compound & case & method & remark & result \\
\hline
InAlP2 (P-4m2) with Ge on 6.25% of the In sites (6.8×10²⁰ cm⁻³) & ordered alloy, periodic array of neutral dopants, at the undoped r2SCAN lattice, no spin-orbit coupling & TASK on r2SCAN geometries & not checked against measurements & calculated average position of the spin-majority impurity-derived gap band with respect to the valence band top 1.89 eV; calculated energy of the in-gap impurity band bottom in the majority-spin channel with respect to the valence band edge 1.75 eV; calculated highest energy of the dopant-induced gap band in the majority spin channel with respect to the VBM 1.97 eV; occupancy of the majority-spin in-gap impurity band 99 %; fraction of the majority-spin in-gap impurity band localized on Ge 29 %; weight on the first coordination shell of Ge of the majority-spin impurity band (IB) within the bandgap 45 % \\
heavily beryllium-doped 4H-SiC (P6_3mc) with 1.56% carbon-site substitution (7.6×10²⁰ cm⁻³) & periodically repeated neutral dopants, k site coordinated by 4 Si, r2SCAN lattice constants of the pristine host, site symmetry 3m, no SOC & TASK on r2SCAN geometries & not checked against measurements; another form is close in energy, and other methods may prefer it; the valence band edge is ill-defined & calculated average position of the spin-majority impurity-derived gap band with respect to the valence band top 0.50 eV; calculated energy of the in-gap impurity band bottom in the majority-spin channel with respect to the valence band edge 0.17 eV; calculated highest energy of the dopant-induced gap band in the majority spin channel with respect to the VBM 0.75 eV; occupancy of the majority-spin in-gap impurity band 100 %; fraction of the majority-spin in-gap impurity band localized on Be 24 %; weight on the first coordination shell of Be of the majority-spin impurity band (IB) within the bandgap 25 % \\